DFT results

## amorphous InGaZnO4 of low density (5.24 g/cm³), In atom (with a share of the trapped electrons; neighbours O at 2.05, 2.16 and 2.30 Å; nearest metal In at 2.76 Å; 2.13 Å from the defect) at an O vacancy (charge 0; the missing O was bonded to 2 In and 2 Zn; nearest metals In at 2.1 Å, In at 2.1 Å, Zn at 2.5 Å, Zn at 2.6 Å and Ga at 3.7 Å)
LAK ΔSCF on r²SCAN geometries results
remark: not checked against measurements; a learned potential made the glass; includes a lasting rearrangement of the glass
XPS chemical shift ΔE<sub>b</sub> of the In 3d level relative to its mean in the defect-free film: 0.43 eV